r²SCAN run on W in Im-3m, cubic, ordered alloy with Pb substituting for 1 of 16 W atoms, neutral W15Pb cell of symmetry Pm-3m, in tension along [100], other stresses relaxed finished: distance between the W-W neighbours that the load stretches most (at 12.5% tensile strain) = 3.756 Å, distance between the W-W neighbours that the load stretches most (at 15% tensile strain) = 3.857 Å, distance between the W-W neighbours that the load stretches most (at 17.5% tensile strain) = 3.956 Å, distance between the W-W neighbours that the load stretches most (at 18.8% tensile strain) = 3.999 Å, distance between the W-W neighbours that the load stretches most (at 20% tensile strain) = 4.023 Å
harmonic transition-state theory on r2SCAN+rVV10//rev-vdW-DF2 run on reaction Rh(C2H4)2(acac)* → Rh(C2H4)2* + acac* on Rh(211) precovered with 7.3 CO per nm², 1.78 nm² cell, acac: acetylacetonate (remark: the same calculation in rev-vdW-DF2 missed its lab check on clean surfaces' barriers; the barrier may be far too high, as the path may not begin at the reactant's lowest pose; a lower path may have been missed; the slab's lower magnetic state isn't used; may be too fast, as any rise to the separated fragments isn't counted) finished: log10 of the forward rate constant in s⁻¹ (200 °C) = 7.0, log10 of the forward rate constant in s⁻¹ (300 °C) = 8.1, log10 of the forward rate constant in s⁻¹ (400 °C) = 8.9, log10 of the reaction probability per collision from the gas (300 °C, if the layer doesn't block it) = 0.0
rev-vdW-DF2//r2SCAN+rVV10 run on initially bare rutile GeO2(110), after adsorbing 3.7 HBr per nm², reaction HBr(g) → HBr(surface, split or whole), 1.07 nm² cell (remark: not checked against measurements; sensitive to the slab's thickness) finished: mean reaction energy (from zero up to this coverage) = -1.42 eV, mean reaction energy (from 2.8 per nm² up to this coverage) = -0.82 eV
RPBE on r2SCAN geometries run on tetragonal Nb4N3 in I4/mmm, tetragonal, migration of the Ti interstitial (remark: not checked against measurements) finished: migration barrier (within the (001) plane) = 1.81 eV, migration barrier (in all three dimensions) = 2.91 eV, solution energy at the highest saddle (against bulk Ti) = 7.27 eV
HISS run on O dangling bond (backed by one Si) with F in place of the O near the interface of SiO2 on Si0.75Ge0.25(001) strained to Si, 5.4 Å into the amorphous SiO2 from interface 1 (remark: one site in one model; shallow levels aren't counted) finished: stable charge across the gap of Si0.75Ge0.25 = 0.00 e
r²SCAN run on In-substituted GaN in the layered hexagonal phase, kept flat, with In at 8.33% cation-site occupancy, clamped to the wurtzite phase's (0001) plane at +2% biaxial strain, one quasi-random Ga44In4N48 cell (remark: not checked against measurements) finished: energy relative to the wurtzite film = 469.8 meV per formula unit
HSE06 on r2SCAN geometries run on amorphous mixed oxide of indium, gallium and zinc in the atomic proportions 3:2:1, O atom (bonded to 2 In and 1 Ga; 3.09 Å from the defect) at an O vacancy holding one H (charge +1; as H on metal; the missing O was bonded to 2 In and 1 Ga; nearest metals In at 1.9 Å, In at 2.1 Å, Ga at 2.7 Å, Ga at 3.1 Å and Ga at 3.4 Å) (remark: such values missed their lab check; a learned potential made the glass) finished: quadrupole coupling C_Q of ¹⁷O = 4.98 MHz
HSE06 ΔSCF on r2SCAN+rVV10 geometries run on bare m-HfO2(-111) surface, F atom (bonded to 2 Hf of the surface; F-surface Hf 2.11 to 2.14 Å) of the adsorbed product of the step WF5* → WF4* + F* (earlier: WF6 dissociates at its bond to F), coverage 0.76 per nm² (remark: its lab check passed, but had no case like this; the product may have lower forms) finished: core-level F 1s binding energy (from the vacuum level of the adsorbate-free surface, calibrated to one measured line) = 690.38 eV
RPBE//rev-vdW-DF2 run on CHCHC* → CHC* + CH* on HfSi(210) (Si-term., b < c < a) (remark: not checked against measurements) finished: reaction energy (each species adsorbed separately) = 0.67 eV
one-shot HSE06 on r2SCAN+rVV10 orbitals and geometries run on substrate-free film of 6 cation layers cut parallel to (10-10) from a wurtzite-type AlN crystal (P63mc), 3×2 cell, bare, doped with 1 Y for Al per 92 Å² cell, dopants in the second cation layer (remark: not checked against measurements) finished: solution energy (taking up rock-salt YN and giving off wurtzite AlN) = 1.743 eV per Y
transition-state theory on RPBE with PBEsol's prefactor run on single Fe atom adsorbed at an A-type, square-microfaceted step of Ru(0001) (remark: the same calculation in r2SCAN+rVV10 missed its lab check on barriers) finished: rate per path of hopping on the terrace (25 °C) = 2.8e+08 s⁻¹, rate per path of hopping on the terrace (100 °C) = 1.8e+09 s⁻¹, rate per path of hopping on the terrace (250 °C) = 1.5e+10 s⁻¹, rate per path of hopping on the terrace (400 °C) = 4.9e+10 s⁻¹
transition-state theory with Eckart tunneling on ωB97M-V//ωB97X-D3(BJ) run on the gas-phase protolysis HfF4 + HBr → HfBrF3 + HF (remark: this method missed its lab check on rates) finished: log10 of the reaction probability per collision (100 °C, high-pressure limit) = -5.6, log10 of the reaction probability per collision (200 °C, high-pressure limit) = -5.1, log10 of the reaction probability per collision (300 °C, high-pressure limit) = -4.8, log10 of the reaction probability per collision (400 °C, high-pressure limit) = -4.5